Simulation summary

| crystal | space group | system | theory | remark | mean defect-induced phonon scattering rate at 1 THz [ns⁻¹] | mean defect-induced phonon scattering rate at 1.5 THz [ns⁻¹] | mean defect-induced phonon scattering rate at 2 THz [ns⁻¹] | mean defect-induced phonon scattering rate at 3 THz [ns⁻¹] | mean defect-induced phonon scattering rate at 4 THz [ns⁻¹] | mean defect-induced phonon scattering rate at 6 THz [ns⁻¹] |
|---|---|---|---|---|---|---|---|---|---|---|
| zinc-blende AlP | F-43m | interstitial B, charge +1, no free-carrier scattering, 1e20 defects/cm³ | HSE06 (partly with r2SCAN force constants) + T-matrix and Boltzmann transport | the same calculation in r2SCAN missed its lab check on dopants that give free carriers; the defect's scattering is probably a little low; from a small supercell, whose images affect the defect strongly | 0.29 | 2.2 | 14 | 200 | 94 | 76 |